{"compound": "monoclinic In2AlGaPAs3", "space_group": "Cm", "method": "WC", "remark": "doubtful: it includes the strain energy of another functional's geometry", "energy of mixing from In2Al2PAs3 and In2Ga2PAs3 in the Fmm2 structure [meV/atom]": 1.228}